First-principles data

An O atom (bonded to 1 In and 2 Ga; 2.55 Å from the defect) at interstitial H (charge -1; as H on metal; nearest metals Ga at 1.6 Å, In at 2.1 Å, Ga at 3.0 Å, Ga at 3.0 Å and Ga at 3.3 Å) in amorphous In-Ga oxide (In:Ga = 1:5) was studied in HSE06 on r2SCAN geometries (remark: such values missed their lab check; a learned potential made the glass; usually not the lowest form at this charge), where its ¹⁷O quadrupole coupling constant (C_Q) equals 5.44 MHz.

the reaction Cu(Me-amd)* → Cu(CH3NC(CH3)NCH2)* + H* on Al-terminated θ-CuAl2(001) precovered with 6.2 C2H5 per nm² (1.46 nm² cell, Me-amd: N,N'-dimethylacetamidinate) was studied in RPBE//rev-vdW-DF2 (remark: the surface itself rearranges; the layer rearranges into a higher form than its reference, and a lower one may exist; the layer has a lower arrangement that the search missed; the reactant is unbound in this method, so this means little), where its activation energy from the adsorbed reactant equals 1.70 eV.

An ordered monolayer of the aminosilane C12H29NSi (O-H* + R-SiMe2(NMe2) → O-SiMe2R* + HNMe2, R = octyl) on Si(111), with one OH on each top Si atom (2.23 molecules per nm², 2 per cell) was studied in optB88-vdW on rev-vdW-DF2 geometries (remark: not checked against measurements), where its reaction energy per molecule relative to the uncoated surface and gas-phase molecules (negative = favorable) equals -1.59 eV.

An O atom (neighbours Ga at 1.91 Å (which has 4 O), Zn at 2.10 Å (4 O), Zn at 2.17 Å (4 O), In at 2.26 Å (5 O); 2.95 Å from the defect) at interstitial H (charge -1; as H on metal; nearest metals Zn at 1.7 Å, Zn at 1.8 Å, Zn at 1.9 Å, Ga at 3.5 Å and In at 3.5 Å) in amorphous mixed oxide of indium, gallium and zinc in the atomic proportions 2:1:3 was studied in DFT (r2SCAN) (remark: such values missed their lab check; a learned potential made the glass; usually not the lowest form at this charge; includes a lasting rearrangement of the glass; the sign means little, as η is near 1), where its ¹⁷O quadrupole coupling constant (C_Q) equals -3.48 MHz and its asymmetry parameter η of the electric field gradient tensor equals 0.87.

CH3OH on the DMBD-covered Ru(0001) surface (1.3 DMBD nm⁻²) (1.59 nm² cell, dmbd: 2,3-dimethylbutadiene) was studied in rev-vdW-DF2, where its shortest interfacial O–Ru bond, adsorbate O to surface Ru equals 2.29 Å, its C–H bond distance in the adsorbate equals 1.10 Å, its C–O bond distance in the adsorbate equals 1.45 Å and its O–H bond distance in the adsorbate equals 0.98 Å.

A C atom (bonded to 3 H and Ga; one of 3 alike) of intact adsorbed GaMe3 on amorphous Si2N2O terminated with 1.7 NH2, 3.4 OH and 3.4 NH per nm² (surface coverage 0.85 nm⁻²) was studied in r2SCAN ΔSCF on r2SCAN+rVV10 geometries (remark: its lab check passed, but had no case like this; one small patch, and a learned potential made the glass; the surface is metastable, as it has a lower form), where its E_B(C 1s) (adsorbate-free surface E_vac = 0, calibrated to one experimental line) equals 288.18 eV.

Within DFT (LDA), layered hexagonal (held flat) AlN with Ca on 8.33% of the cation sites and Ti on 8.33% of the cation sites (clamped to the wurtzite phase's (0001) plane at -3% biaxial strain, one quasi-random Al40Ca4Ti4N48 cell) (remark: not checked against measurements) is found to have a lattice parameter a of 3.067 Å and a unit-cell parameter c of 4.598 Å.

the reaction SiH3Cl* → SiH2Cl* + H* on Si-terminated tetragonal MoSi2(112) precovered with 5.6 I per nm² (1.24 nm² cell) was studied in rev-vdW-DF2 (remark: this method missed its lab check on clean surfaces' barriers; the surface itself rearranges; the layer rearranges into a higher form than its reference, and a lower one may exist; the search may have missed a lower arrangement of the layer), where its activation energy from the adsorbed reactant equals 1.21 eV and its TS energy vs. gas-phase reactant equals 1.00 eV.

Within r2SCAN on HSE06 geometries, the (F_O + Ta_Hf) complex in ordered Hf0.5Zr0.5O2 (Pc, No. 7) (polar orthorhombic polymorph, (001) planes occupied alternately by hafnium and zirconium, net charge -1, electron spin 1/2, at the oxygen position averaging 2.19 Å from 2 Hf and 2 Zr, symmetry close to C1) (remark: this charge is never the stable one) is found to have a N↑ − N↓ summed over all F atoms of 0.00 electrons, a N↑ − N↓ summed over all Hf atoms of 0.05 electrons, a N↑ − N↓ summed over all O atoms of 0.27 electrons, a N↑ − N↓ summed over all Ta atoms of 0.55 electrons and a N↑ − N↓ summed over all Zr atoms of 0.13 electrons.

one Mg atom on free-standing monolayer 1H-MoSe2 with O in place of one Se of the upper face (where it lands from above, in a periodic sheet of 81 atoms) was studied in HSE06+rVV10 on r2SCAN+rVV10 geometries, where its HOMO energy referenced to vacuum at the atom-bearing face equals -4.57 eV and its bottom empty electronic level, measured from the vacuum level on the side where the atom sits equals -3.88 eV.

Within HSE06 on r2SCAN geometries, an O atom (bonded to 1 In and 2 Ga at 1.80 to 2.08 Å) in amorphous In-Ga-Zn oxide (In:Ga:Zn = 4:1:1) (defect-free, quenched sample 6) (remark: such values missed their lab check; a learned potential made the glass) is found to have a ¹⁷O quadrupole coupling constant (C_Q) of 5.65 MHz.

Within r2SCAN+rVV10, AlN with 6.25% cation-site Hf doping compensated by 2.08% cation-site vacancies in the layered-hexagonal (h-BN-type) phase, layers held planar (film constrained in plane to the (0001) net of the wurtzite phase, equibiaxial strain 0%, alloy modeled by one Al44Hf3N48 SQS) is found to have an average Bader charge of Al of 2.52 e, an average Bader charge of Hf of 2.33 e and an average Bader charge of N of -2.46 e.

Within DD-PBE0 on HSE06 geometries, the (N_O + V_O) complex in ZrSiO4 (I41/amd, No. 141) (spin-1/2 center with charge +2, near-Cs symmetry) is found to have a N↑ − N↓ summed over all N atoms of 0.88 electrons, a N↑ − N↓ summed over all O atoms of 0.13 electrons, a N↑ − N↓ summed over all Si atoms of 0.01 electrons and a N↑ − N↓ summed over all Zr atoms of -0.02 electrons.

Within rev-vdW-DF2, the surface reaction AlH(CH3)2_ad → Al(CH3)2_ad + H_ad on Al-terminated Al3Ti(110) in the presence of 10.0 coadsorbed Cl per nm² (A = 1.4 nm²) (remark: this method missed its lab check on clean surfaces' barriers; the layer has a lower arrangement that the search missed; the barrier may be far too high, as the path may not begin at the reactant's lowest pose; the saddle has no imaginary mode on a rigid slab; the surface itself rearranges; may include a further rebuilding of the surface; it binds differently on the clean surface) is found to have a ΔE_TS relative to the clean surface (gas-phase reference for both) of 0.14 eV.

Within r2SCAN+rVV10, a 3-atom Mn cluster on bare RuO2(110) (lowest form found, unreacted with the surface) (remark: this method missed its lab check; a much lower form may have been missed; rests on an intact structure that is metastable against reacting with the surface; the slab's magnetism may be an artefact; its magnetic state differs between methods) is found to have an energy gain per atom on clustering of isolated adatoms (positive if clustering is favourable) of -0.06 eV and an average energy per atom needed to remove all atoms of the cluster from the surface to vacuum as free atoms of 3.85 eV.

Within r2SCAN on HSE06 geometries, the (C_O + C_O) complex in baddeleyite (ZrO2) (charge -1, spin 1/2, on the O site with 4 Zr at a mean 2.21 Å and the O site with 3 Zr at a mean 2.09 Å, about C1 symmetry, nucleus: Zr with 6 O at 2.08 to 2.29 Å and 1 C at 2.38 Å, 3.72 Å from the atom with the most spin) (remark: hardly checked against measurements for such a metal; this charge is never the stable one; much of the isotropic part may be the PAW potential's error; the isotropic part is numerically unsure by about 3 MHz; the orbital term is left out, and may be large; the isotropic part lacks core polarization; in a test radical the isotropic part was over 25% off the all-electron value) is found to have a ⁹¹Zr isotropic hyperfine coupling constant of 0.74 MHz.

A Co atom (bonded to 5 C, and to 2 Al and 2 Ru of the surface) of intact adsorbed CoCp2 on clean RuAl(110) surface (surface coverage 1.00 nm⁻²) was studied in RPBE ΔSCF on r2SCAN+rVV10 geometries (remark: not checked against measurements; partly dissociated, with a bond stretched by over 18%; may be in another magnetic state; at best metastable, as a reacted form is lower; less sure for a transition metal in a compound), where its core-level Co 2p3/2 binding-energy shift (relative to Co bonded to 7 C in gaseous CoCp(CO)2, after adding the adsorbate-free surface's work function) equals -3.80 eV.

gaseous Al2(CH2SiMe3)4(OSiMe3)2 (CH2SiMe3 has SMILES C[Si](C)(C)[CH2-]) (from the P-1 crystal, 2 f.u. per primitive cell, hypothetical, assumed isostructural with the In analogue) was studied in rev-vdW-DF2, where its total dipole moment equals 0.32 D, its average Al-O bond distance equals 1.877 Å and its average Al-C bond distance equals 1.972 Å.

Within hybrid DFT (HSE06), the (Hf_Al + H_i) complex in rhombohedral LaAlO3 (lowest-energy structure taken separately for each charge) (remark: rough, as the host's stress is far from linear; not checked against measurements) is found to have a relaxation volume ΔV_rel of the 0 charge state of 20.4 Å3, a slope of the defect formation energy versus biaxial strain in the (001) plane (tensile positive) for charge state 0 of -395 meV/%, a rate of change of the formation energy with uniaxial-stress tensile strain along [100], q = 0, lowest value over orientations of -265 meV/% and a strain sensitivity of the defect formation energy under [100] uniaxial tensile stress, signed maximum over orientations (q = 0) of 14 meV/%.

The 15 O atoms (those within 4 Å of the defect) at an O vacancy holding one H (charge -1; as H on metal; the missing O was bonded to 1 In and 3 Ga; nearest metals Ga at 1.4 Å, Ga at 2.0 Å, Ga at 2.3 Å, In at 3.1 Å and Ga at 3.3 Å) in non-crystalline In-Ga oxide of metal composition In:Ga = 1:2 was studied in DFT (r2SCAN) (remark: not checked against measurements; a learned potential made the glass; metals trap two of the electrons, and in HSE06 such forms are almost never as stable as charge +1; without the cell's charged background, about 0.2 eV higher per unit of positive charge), where its mean O 1s binding energy shift in the initial-state approximation, relative to the same atoms without the defect equals -0.06 eV.

A Zn atom (bonded to 4 O; 3.98 Å from the defect) at interstitial H (charge -1; as a hydroxyl; nearest metals Zn at 2.4 Å, Zn at 2.4 Å, Zn at 2.4 Å, Ga at 2.6 Å and In at 2.7 Å) in amorphous mixed oxide of indium, gallium and zinc in the atomic proportions 5:1:6 was studied in DFT (r2SCAN) (remark: such values missed their lab check; a learned potential made the glass; it may ionize in a larger cell; metals trap two of the electrons, and in HSE06 such forms are almost never as stable as charge +1; includes a lasting rearrangement of the glass), where its QCC C_Q for Zn-67 equals -17.4 MHz and its asymmetry parameter η of the electric field gradient tensor equals 0.67.

CH3 substituting for Se in freestanding monolayer 2H-MoSe2 was studied in hybrid DFT (HSE06) (remark: the same atoms are lower as another defect; not checked against measurements), where its formation energy when neutral (from graphite, H2 gas and solid Se) equals 2.87 eV.

Within G0W0@ωB97X-D3(BJ)//ωB97X-D3(BJ), gaseous Pd(acac)2 (name: bis(acetylacetonato)palladium) (remark: not checked against measurements) is found to have a binding energy of occupied level 25, counted from the highest, with levels of like energy grouped of 17.1 eV, a binding energy of occupied level 26, counted from the highest, with levels of like energy grouped of 18.1 eV, a binding energy of occupied level 27, counted from the highest, with levels of like energy grouped of 19.2 eV, a binding energy of occupied level 28, counted from the highest, with levels of like energy grouped of 22.5 eV, a binding energy of occupied level 29, counted from the highest, with levels of like energy grouped of 23.9 eV and a binding energy of occupied level 30, counted from the highest, with levels of like energy grouped of 24.6 eV.

Within optB86b-vdW on r2SCAN geometries, interstitial Sn diffusion in NbC (Fm-3m, No. 225) (remark: not checked against measurements) is found to have a migration barrier in all three dimensions of 3.97 eV, a transition-state solution energy of Sn, highest saddle, vs. elemental bulk Sn of 15.15 eV, an E_int − E_min, with E_int for the true interstitial and E_min for the lowest-energy form, on a host site of 2.41 eV and an E_m for the direct interstitial mechanism, solute never residing on a host site of 1.57 eV.